Calculated properties

crystal & symmetry & case & method & remark & perpendicular strain ε$_{⊥}$ along the (11-20) normal [%] \\
\hline
InAlP$_{2}$ & P3m1, trigonal & +1% (11-20) biaxial strain & GGA-PBEsol & - & -0.700 \\
MnMoN2 & P-6m2 & +2% biaxial strain in the (11-20) plane & GGA-PBEsol & - & -1.062 \\
MnFe2Al & R-3m & -1% biaxial strain in the (11-20) plane & DFT-LDA & - & 0.607 \\
ZnCdSeTe & P3m1, trigonal & -1% (11-20) biaxial strain & GGA-PBEsol & - & 1.013 \\
Cs$_{4}$Cu$_{6}$Te$_{5}$ & P31m, trigonal & +1.6% (11-20) biaxial strain & GGA-PBE & - & -2.527 \\
CuAl$_{3}$ & R-3m, rhombohedral & +0.5% (11-20) biaxial strain & GGA-PBE & doubtful & -0.504 \\
wurtzite ZnO & P63mc & -1.5% biaxial strain in the (11-20) plane & GGA-PBE & - & 1.660 \\
In$_{2}$GaAl$_{2}$As$_{5}$ & R3m, rhombohedral & -1% (11-20) biaxial strain & GGA-PBEsol & - & 0.699 \\
WCr$_{3}$N$_{4}$ & P-6m2, hexagonal & -1.6% (11-20) biaxial strain & GGA-PBE & doubtful & 1.019 \\
Al4 Ga1 In1 N6 & P3m1 & +0.8% (11-20) biaxial strain & GGA-PBEsol & - & -0.521 \\
ZnHfO$_{3}$ & R3c, rhombohedral & -2% (11-20) biaxial strain & GGA-PBE & - & 1.659 \\
CsTe2O6 & R-3m & +1% biaxial strain in the (11-20) plane & GGA-PBEsol & - & -0.553 \\
wurtzite CdTe & P63mc & -2% biaxial strain in the (11-20) plane & GGA-PBEsol & - & 2.246 \\
Si$_{2}$GeSn & P3m1, trigonal & +2.4% (11-20) biaxial strain & r²SCAN & - & -1.563 \\
rhombohedral lanthanum aluminum oxide & R-3c, rhombohedral & +3% (11-20) biaxial strain & GGA-PBEsol & - & -1.875 \\
wurtzite AlSb & P63mc & +0.5% biaxial strain in the (11-20) plane & GGA-PBE & - & -0.298 \\
Ti$_{2}$CO & R-3m, rhombohedral & -1% (11-20) biaxial strain & GGA-PBEsol & - & 0.636 \\
In$_{4}$GaP$_{3}$Sb$_{2}$ & R3m, rhombohedral & -1.5% (11-20) biaxial strain & GGA-PBEsol & - & 1.284 \\
ScGaN$_{2}$ & P3m1, trigonal & +2% (11-20) biaxial strain & GGA-PBE & - & -1.562 \\
α-quartz-type iron(III) phosphate & - & -1% (11-20) biaxial strain & GGA-PBEsol & not the ground state & 0.496 \\
C$_{3}$Si$_{2}$ & R3m, rhombohedral & -1% (11-20) biaxial strain & GGA-PBEsol & - & 0.396 \\
MgCdZn$_{2}$O$_{4}$ & P3m1, trigonal & +2.25% (11-20) biaxial strain & GGA-PBE & - & -2.224 \\
paraelectric LiNbO3 & R-3c & +1% biaxial strain in the (11-20) plane & GGA-PBE & - & -0.582 \\
Ti$_{2}$Al$_{3}$C$_{4}$ & P6$_{3}$/mmc, hexagonal & +1% (11-20) biaxial strain & GGA-PBE & - & -0.536 \\
GeSiC$_{2}$ & P3m1, trigonal & +3.6% (11-20) biaxial strain & GGA-PBEsol & - & -0.952 \\
LaFeNi$_{4}$ & P-6m2, hexagonal & +2.4% (11-20) biaxial strain & GGA-PBEsol & - & -2.232 \\
SnGeSe$_{2}$ & R-3m, rhombohedral & +3% (11-20) biaxial strain & GGA-PBE & - & -1.804 \\
Ta$_{3}$SnS$_{6}$ & P6$_{3}$/mcm, hexagonal & +2% (11-20) biaxial strain & GGA-PBEsol & - & -0.777 \\
pentaniobium trisilicide (Nb$_{5}$Si$_{3}$) & P6$_{3}$/mcm, hexagonal & -3% (11-20) biaxial strain & GGA-PBEsol & - & 2.482 \\
HfZrN2 & P-6m2 & -3% biaxial strain in the (11-20) plane & GGA-PBE & - & 1.787 \\
PbGe & P6$_{3}$mc, hexagonal & +1.5% (11-20) biaxial strain & r²SCAN & - & -0.916 \\
InGa2Al2P5 & R3m & -1.5% biaxial strain in the (11-20) plane & GGA-PBEsol & - & 1.016 \\